Computed values

compound; space group; theory; electron band mass [m_0]
LuScO2S; P4mm; r2SCAN; 0.81